Simulation summary

| compound | symmetry | experiment | method | remark | result |
|---|---|---|---|---|---|
| Ba₄Fe₂Po₂O₁₁ | Cm | - | r2SCAN | - | largest atomic moment 3.52 μB; magnetisation 0.00 T; lead of parallel spins over the best other order -16 meV per magnetic atom |
| alpha-LiAlSi₂O₆ | - | density = 3.18 g/cm³ (spodumene, specific gravity) | r2SCAN | - | density 3.17 g/cm³; energy above competing phases 7 meV/atom; cohesive energy 6.18 eV/atom |
| Ca₂Ni₃O₆ | C2/m | - | r2SCAN+U | - | formation energy -1.82 eV/atom |
| HgCd₂F₆ | I4/mmm | - | r2SCAN | - | net magnetic moment 0.00 μB/atom |
| NaGeTaO₅ | C2/c | - | r2SCAN | - | density 5.77 g/cm³; energy above competing phases -10 meV/atom; cohesive energy 5.89 eV/atom |
| K₅NiGe₂O₈ | Cc | - | r2SCAN+U | - | formation energy -1.77 eV/atom |
| Cs₅GdS₄ | P4̄m2 | - | PBE | - | density 3.43 g/cm³; energy above competing phases 48 meV/atom; cohesive energy 3.26 eV/atom |
| Na2LiAl(BO3)2 | P-3m1 | - | r2SCAN | - | density 2.88 g/cm³; energy above competing phases 56 meV/atom; cohesive energy 5.62 eV/atom |
| Sc₇Zr₂Cl₁₁ | Amm2 | - | r2SCAN | - | density 2.70 g/cm³; energy above competing phases 116 meV/atom; cohesive energy 4.43 eV/atom; states at Fermi level 0.32 per eV per atom |
| Zr₈Mo₄O₁₅(O₂)(PO₄)₈ | P1 | - | r2SCAN+U | - | computed band gap 3.48 eV |
| Na₂V₅O₁₀ | P1 | - | r2SCAN+U | the magnetic order is undecided | largest atomic moment 1.36 μB; magnetisation 0.39 T; lead of parallel spins over the best other order 0.0 meV per magnetic atom |
| NaF₂(BF₄) | C2/m | - | r2SCAN | - | computed least direct gap 3.96 eV |